Within M06-SX, CuFe5Se8 in F-43m, #216 (remark: doubtful: the run may have ended in a false, metastable or unconverged electronic or spin state) is found to have a highest spin moment of any atom of 3.296 Bohr magnetons.
Within BEEF-vdW, Ga2CuGeO5 in P3m1, #156 (remark: doubtful: it includes the strain energy of another functional's geometry) is found to have an enthalpy of formation of -1.1 eV per atom.
Bi2SO5 in P1, #1 (5 GPa) was studied in rMS-RPBEl, where its effective mass of electrons equals 0.63 m0.
Within PBEsol+D3(BJ), Cs2K4I5Br in Amm2, #38 is found to have a hole eff. mass (directional harmonic avg.) of 1.194 m0.